RPBE//r2SCAN+rVV10 predicts that the reaction O-Pd(acac)* + HCOOH → O-Pd(O2CH)* + Hacac (co-reactant's ligand exchange; following O-H* + Pd(acac)2 → O-Pd(acac)* + Hacac; the grafted Pd is bonded to one O and one OH of the surface) on α-cristobalite SiO2(101) with 4.9 single silanols per nm² (1.63 nm² cell) (remark: not checked against measurements; other bonds change too) has a final-state energy with the by-product desorbed, referenced to the isolated reactants of 0.74 eV and an energy of desorption of the volatile reaction product of -0.28 eV. r2SCAN+rVV10//rev-vdW-DF2 gives the reaction AlH2(EtCp)* → AlH(EtCp)* + H* on Al-terminated NiAl(100) (remark: this method puts whole depositions too far uphill; an adsorbate's ring lies on the surface, and has nearly left its metal) a ΔE_rxn (species adsorbed separately) of 0.01 eV. RPBE//rev-vdW-DF2 gives the elementary step cyclo[CCH(O)CH2CH2CCHCH2CH2]* + O* -> cyclo[CCCH2CH2CCH(O)CH2CH2]* + OH* on the Ir(100) surface (remark: not checked against measurements) a ΔE_rxn (species adsorbed separately) of -0.53 eV. optB88-vdW//rev-vdW-DF2 predicts that breakdown of SiFCH3 already adsorbed on Co/Si-terminated CoSi2(110) into CH3* and SiF* (remark: not checked against measurements) has a ΔE_rxn (species adsorbed separately) of 0.00 eV. rev-vdW-DF2 gives the reaction vtms* → Si(CH3)2(CHCH2)* + CH3* on Al/Cu-terminated θ-CuAl2(101) (vtms: vinyltrimethylsilane, SiC5H12) (remark: not checked against measurements) a ΔE_rxn (species adsorbed separately) of 0.20 eV. rev-vdW-DF2 predicts that CHOH(ads) → HCO(ads) + H(ads) on Ti5Si3(0001) with mixed Si/Ti termination (remark: not checked against measurements; the program warned about an electronic state) has a ΔE_rxn (species adsorbed separately) of -2.33 eV. optB88-vdW//rev-vdW-DF2 predicts that *AlH2(CH2CHCH2) → *AlH(CH2CHCH2) + *H on Ni2Al3(10-11) (Al-terminated) (remark: this method puts whole depositions too far uphill) has a ΔE_rxn (species adsorbed separately) of -0.28 eV. rev-vdW-DF2 gives *SiI3OCH3 → *SiI2OCH3 + *I on NbSi2(10-12) (Si-terminated) (remark: not checked against measurements) a ΔE_rxn (species adsorbed separately) of -1.74 eV.